Simulation summary

With GGA-PBEsol, we obtain for Mn4 cluster adsorbed on the bare (100) surface of distorted cubic TaN (before reaction with the surface) (remark: the same calculation in r2SCAN+rVV10 missed its lab check; rests on an intact structure that is metastable against reacting with the surface; a soft, vacancy-free slab, unlike the real crystal) an energy of the heaped or upright form less the flat-lying form of 0.65 eV.

With r2SCAN ΔSCF on r2SCAN+rVV10 geometries, we obtain for a Cl atom (bonded to 3 Ir of the surface) of reacted MoOCl4 (split into Cl3MoO (on Ir) and Cl (on Ir)) on clean (111) surface of iridium (surface coverage 0.98 nm⁻²) (remark: not checked against measurements; other products may be lower) a Cl 2p3/2 binding energy shift relative to Cl bonded to Mo in gas-phase MoOCl₄ (work function of the adsorbate-free surface added) of -1.51 eV, an initial-state contribution to the Cl 2p3/2 core-level shift relative to Cl bonded to Mo in gas-phase MoOCl₄, with the work function of the adsorbate-free surface added of 1.34 eV and a core-hole screening part of the Cl 2p3/2 CLS relative to Cl bonded to Mo in an isolated MoOCl₄ molecule, with the pre-adsorption surface work function added to the binding energy of -2.85 eV.

Calculations on V_O with 2 added H near the a-SiO₂/a-InGaZnO₄ interface (at a depth of 1.3 Å in amorphous InGaZnO₄ from interface 1) with r²SCAN (remark: one site in one model; the passivant doesn't stay bonded at the defect; this method missed its lab check) yield an O–H interatomic distance, q = +4 of 1.024 angstrom, an oxygen–hydrogen harmonic stretching wavenumber, charge state +4 of 2565 cm⁻¹, an anharmonic O-H stretch wavenumber, charge state +4 of 2070 cm⁻¹, a harmonic ν̃(O–D) for defect charge +4 of 1868 cm⁻¹ and a ν_anh(O-D), charge +4 of 1594 cm⁻¹.

With rev-vdW-DF2//r2SCAN+rVV10, we obtain for the reaction O-H* + HfCp2Cl2 → O-Hf(C5H5)Cl2* + CpH (HfCp2Cl2 = dichlorobis(cyclopentadienyl)hafnium) on OH-terminated amorphous SiO₂ (4.1 OH nm⁻²) (in-plane cell area 1.45 nm²) (remark: r2SCAN+rVV10 missed its lab check on barriers; a higher saddle may lie on the way; one patch of a glass that a learned potential made; the adsorbed and transition states count from slightly different forms of the surface; the slab has a lower form) an activation energy E_a referenced to the adsorbed state of 1.43 eV.

With LAK, we obtain for a stack of amorphous HfO2 between TiN(001) electrodes with 5.2 more O per nm² (interface 2) (remark: one small model of the interface; the same calculation in HSE06 failed its lab check) a SBH for electrons at the metal/oxide contact of 2.66 eV.

Calculations on the gas-phase dissociative electron attachment e⁻ + RuOCl2 → RuCl2 + O⁻ with ωB97M-V//ωB97X-D3(BJ) (remark: not checked against measurements; unsure, as CCSD(T) disagrees; a ground state's spin is unsure) yield a thermochemical threshold at 0 K of 2.57 eV.

Calculations on an isolated slab with 8 metal-atom layers built from bulk P21/c ZrO₂ in the (110) orientation (nothing adsorbed on either face) with r2SCAN+rVV10 (remark: not checked against measurements; the k-mesh can miss a band edge) yield an average bulk-based EA of the two surfaces of 1.94 eV.

With RPBE, we obtain for P substituting for Al at the Σ5 (310)[001] symmetric tilt grain boundary in IrAl with the CsCl structure (areal solute density 1/0.85 nm⁻²) (remark: not checked against measurements) an energy of the solute at its most stable segregation site minus that on a substitutional site in bulk IrAl of -1.87 eV.

Calculations on Zn-substituted polar orthorhombic Hf₀.₅Zr₀.₅O₂ with Zn on 3.12% of cation sites and 1.56% of the O sites vacant to compensate it ((111) thin film under 0% biaxial strain, one quasirandom Zr₁₆Hf₁₅ZnO₆₃ supercell) with r²SCAN (remark: not checked against measurements) yield a lattice parameter a of 5.265 angstrom, a lattice constant b of 5.054 angstrom and a unit-cell edge c of 5.088 angstrom.

Calculations on gaseous SiH3(hmds) (name: (bis(trimethylsilyl)amino)silane) with ωB97M-V without VV10//ωB97X-D3(BJ) (remark: not checked against measurements) yield an isotropic static electronic polarizability of 23.0 Å³.

With harmonic transition-state theory on r2SCAN+rVV10//rev-vdW-DF2, we obtain for the ligand dissociation step on Al-terminated gamma-TiAl(110) (Al(N(CH₃)₂)Cl₂* → AlCl₂* + N(CH₃)₂*) (remark: the same calculation in rev-vdW-DF2 missed its lab check on barriers; the slab's lower magnetic state isn't used) a log10(k_1/s⁻¹), forward step, T = 200 °C of 2.7, a log10(k_1/s⁻¹), forward step, T = 300 °C of 4.6, a log10(k_1/s⁻¹), forward step, T = 400 °C of 6.0, a log₁₀(k_−1/s⁻¹), reverse step, per site with θ = 1 for each reacting adsorbate, T = 300 °C of 7.9 and a log₁₀ of the surface reaction probability per collision from the gas phase at 300 °C of 0.0.

Calculations on a symmetric Σ9 (221)[11̄0] tilt boundary with Al-for-Ru substitution in RuAl (CsCl prototype) (segregant areal density 1.25 nm^-2) with LAK + Landauer transport (remark: the same calculation in r2SCAN missed its lab check on pure metals' clean boundaries; may not be converged) yield an excess specific resistance relative to the clean boundary of 0.276 fΩ m², an area-specific resistance of 1.18 fΩ m², a ⟨R⟩, average electron reflection probability of 61.8 % and a conductance per area from the Landauer formula of 0.5253 ×10¹⁵ S/m².

Calculations on the gas-phase abstraction ScBr3 + H → ScBr2 + HBr with transition-state theory with Eckart tunneling on PBE0-D3(BJ)//ωB97X-D3(BJ) (remark: not checked against measurements; in ωB97M-V at 300 °C it's limited by the products' separation, so only an upper bound; overstated, as the saddle lies below the reactants) yield a base-10 logarithm of the limiting high-pressure rate constant k_∞ in cm³ molecule⁻¹ s⁻¹ at 100 °C of -17.3, a base-10 logarithm of the limiting high-pressure rate constant k_∞ in cm³ molecule⁻¹ s⁻¹ at 200 °C of -15.2, a base-10 logarithm of the limiting high-pressure rate constant k_∞ in cm³ molecule⁻¹ s⁻¹ at 300 °C of -13.9 and a base-10 logarithm of the limiting high-pressure rate constant k_∞ in cm³ molecule⁻¹ s⁻¹ at 400 °C of -12.9.

With r2SCAN+rVV10 on rescaled rev-vdW-DF2 geometries, we obtain for B in place of one Ti atom 2.2 Å below the TiN(100) surface (B relaxes off the site) (remark: the same calculation in rev-vdW-DF2 missed its lab check on pure metals; run without spin, though it may be magnetic) a substitution energy E_sub with BH₃ gas minus 3/2 H₂ as the B reservoir and solid Ti as the Ti reservoir of 3.43 eV.

With r2SCAN+rVV10, we obtain for the reaction HF(g) → HF(surface, split or whole) on initially clean bixbyite In₂O₃(111) after adsorption of 10.1 HF/nm² (1.78 nm² slab cell) (remark: not checked against measurements; a rebuilt layer, which a real surface needn't reach) a mean ΔE_rxn from zero up to this coverage of -1.42 eV and an interval-averaged reaction energy (coverage from 6.8/nm² to the current coverage) of -1.14 eV.

With rev-vdW-DF2, we obtain for Fe single atom on a free-standing 1H-TaS₂ monolayer with a single O-for-S substitution in the top S layer (where the adatom comes to rest after approaching the upper face) a Bader partial charge of iron of 0.77 e, a shortest Fe–O interatomic distance of 1.90 angstrom, a shortest Fe–S interatomic distance of 2.19 angstrom and a shortest Fe–Ta interatomic distance of 2.70 angstrom.